Simulation summary

La2Pd4Zn3In (P-4m2) | DFT-r2SCAN | ε″ (interband, 3 eV): 7.9 | ε″ (interband, 5 eV): 4.9
Fe2Co2Ni2GaAl (P-4m2) | DFT-r2SCAN | EFG Vzz (Co): -0.16 ×10²¹ V/m² | EFG asymmetry (Co): 0.01 | magnitude of the Co quadrupole coupling constant: 1.59 MHz | highest zero-field quadrupole resonance frequency of the Co nuclei: 0.340 MHz | EFG Vzz (Ni): 0.03 ×10²¹ V/m² | EFG Vzz (Ga): 0.19 ×10²¹ V/m²
V2Rb2Cs2O7 (C2/m, monoclinic) | DFT-r2SCAN | hole effective mass at 6° from the a axis: 7.2 m_0 | mh* along b: 16 m_0
HgTlNa2F8 (P-1, triclinic) | DFT-r2SCAN | effective electron mass at 3° to the a direction: 33 m_0
Sr4PtAu3 (Pmm2) | DFT-r2SCAN | CIELAB lightness L*: 68 | a*: 2 | CIELAB b* (+ yellow, − blue): 0.00 | CIELAB chroma C*: 2
Cu2InGaS4 (I-42m) | r2SCAN with spin–orbit coupling | spin splitting of the valence band: 0.00 meV | coefficient α of the SOC-induced valence-band spin splitting: 0.09 eV Å | conduction-electron spin splitting: 0.00 meV | spin-splitting strength α in the conduction band: 0.14 eV Å
SnPd9Hf2 (P4/mmm, tetragonal) | DFT-r2SCAN | bulk modulus: 184 GPa
Al4Ag4Ca3 (I-43m, cubic) | DFT-r2SCAN | G: 17.3 GPa | tensile modulus: 47.4 GPa | Poisson's ratio ν: 0.37 | theoretical density: 4.40 g/cm³ | bulk modulus of elasticity: 61.4 GPa | elastic anisotropy index Aᵁ: 0.94
FeAg2GeSe4 (Pmn2_1, orthorhombic) | DFT-r2SCAN | conduction-band effective mass along c: 0.42 m_0 | effective mass of electrons along the crystallographic a axis: 0.52 m_0 | b-axis electron effective mass: 0.56 m_0
GeO2 (germanium dioxide) (I-4m2, tetragonal) | r2SCAN shifted to the HSE06 gap | direct absorption edge (α = 1 μm⁻¹): 6.21 eV | calculated onset–gap separation (E_onset − E_gap): 0.47 eV | direct absorption edge (α = 10 μm⁻¹): 6.46 eV | α at 589 nm (direct transitions only): 0.00 per μm | ideal PCE at 0.5 μm absorber thickness (direct transitions only): 0.0 %
Sr2NCl (R-3m) | DFT-HSE06 | calculated bandgap: 2.92 eV
AmS2I2 (P-1) | r2SCAN+rVV10 | S–S nearest-neighbor distance: 2.01 Å | nearest-neighbour bond length d(Am–S): 2.82 Å | nearest-neighbour bond length d(Am–I): 3.11 Å
Ca3Sr5Ba4 (P-1, triclinic) | DFT-r2SCAN | number of interstitial electrons per formula unit: 0.17
TaMn2O5 (Cmcm, orthorhombic) | r2SCAN+U | number of 3d electrons per manganese atom in filled states: 5.0 | occupied Mn 3d band centre relative to EF: -3.57 eV | number of 5d electrons per tantalum atom in filled states: 2.3 | occupied Ta 5d band centre relative to EF: -5.72 eV | number of 2p electrons per oxygen atom in filled states: 5.0 | occupied O 2p band centre relative to EF: -4.42 eV
PdRbHBr6 (P-1, triclinic) | DFT-HSE06 | calculated bandgap: 1.36 eV
ordered La3PSe0.5S1.5 (C2/m, monoclinic) | r2SCAN+rVV10 | optical absorption per unit volume of a small spherical particle in water between 400 and 700 nm: 12 μm²/μm³ | optical absorption per unit volume of a small spherical particle in water between 700 and 1350 nm: 32 μm²/μm³